We ran r2SCAN on a neutral Ag-site vacancy in TaCo4Ag in F-43m, no. 216 (24-atom cell) and found that its average outward displacement of the defect's nearest neighbors is -0.035 Å and its largest displacement magnitude among host-lattice atoms is 0.043 Å.

When a P substitutional on Pt in platinum ditelluride in P-3m1, no. 164 (1 in 9) is calculated with HSE06 (remark: doubtful), the substitutional energy is 2.1 eV.

When a nanosheet of platinum disulfide in Pbca, no. 61 (2 layers) is calculated with rev-vdW-DF2, the ionization potential is 5.6 eV.

We ran r2SCAN on InGa5PAs5 in P1, no. 1 and found that its average electron effective mass is 0.06 m₀.